Computed values

Task: estimate the HSE06 result for oxygen vacancy (V_O) in amorphous indium gallium oxide with In:Ga = 2:1 (180-atom sample no. 6, Fermi level at the conduction band minimum, against ½O2) (remark: a learned potential made the glass; not checked against measurements; corrected for the glass's own relaxation).
Answer: formation energy at the most stable site (charge +2) 1.40 eV

Task: estimate the HISS result for O-vacancy defect in low-density a-InGaZnO₄ (5.53 g cm⁻³) (168-atom sample no. 5, Fermi level at the conduction band minimum, against ½O2) (remark: a learned potential made the glass; not checked against measurements).
Answer: formation energy at the most stable site (charge 0) 3.01 eV

Task: estimate the HSE06 result for an O vacancy in amorphous In-Ga-Zn oxide (In:Ga:Zn = 1:3:6) (154-atom sample no. 4, Fermi level at the conduction band minimum, against ½O2) (remark: a learned potential made the glass; not checked against measurements; corrected for the glass's own relaxation).
Answer: formation energy at the most stable site (charge +2) 2.78 eV

Q: What does DD-PBE0 give for H interstitial in 2:2:1 (In:Ga:Zn) amorphous In-Ga-Zn oxide (168-atom sample no. 4, Fermi level at the conduction band minimum, against ½H2) (remark: a learned potential made the glass; not checked against measurements)?
A: The formation energy at the most stable site (charge +1) is -0.40 eV and the formation energy at the most stable site (charge -1, counting only the hydride at -1) is 0.03 eV.